compound, space group, system, method, remark, result
Sc₆Pd₂Ga₃Sn, No. 107, -, r2SCAN+D3(BJ), -, ΔE_f -0.75 eV per atom
Zr₄NbPd₃, No. 123, -, HSEsol, -, theoretical energy gap 0.00 eV
RbK₂TeH, No. 123, "bismuth substituting for tellurium (Bi_Te), site fraction 1/8", r2SCAN+D3(BJ), -, substitution energy E_sub 2.83 eV
Ba₃Pd₄Zn₄, No. 121, "gold substituting for zinc (Au_Zn), site fraction 1/12", optPBE-vdW, -, D(E) averaged from about 0.4 eV below to about 0.4 eV above E_F 0.553 states/eV per atom
PtAu₃, No. 47, "(110)-oriented surface, 11.6 Å slab", r2SCAN, -, vacuum work function 5.37 eV
CrIr₅, No. 189, "(10-10)-oriented surface, 4.1 Å slab", SevenNet-l3i5 (machine-learned potential), -, surface formation energy 3.11 J/m2
cesium strontium bromide (CsSrBr₃), No. 161, "(11-20)-oriented surface, 8.4 Å slab", PBEsol+D3(BJ), doubtful: it includes the strain energy of another functional's geometry, surface formation energy 0.35 J/m2
VCr₂Mn, No. 216, "(110)-oriented surface, 10.0 Å slab", r2SCAN, doubtful, theoretical energy gap 0.00 eV
Fe₂NiGa, No. 139, "(100)-oriented surface, 3.5 Å slab", BEEF-vdW, -, D(E) averaged from about 0.2 eV below to about 0.2 eV above E_F 0.985 states/eV per atom; spin polarisation in the vicinity of the Fermi level -58.10 %; highest spin moment of any atom 2.555 μB
Ga3AlSb4, Amm2, -, PBEsol, -, volume 28.7 Å³ per atom
MgCdGe, No. 216, -, SCAN, -, theoretical energy gap 0.00 eV
Sn3Si6C, Imm2, "(010) surface, 5.9 Å film", r2SCAN, -, D(E) averaged from about 0.2 eV below to about 0.2 eV above E_F 0.279 states/eV per atom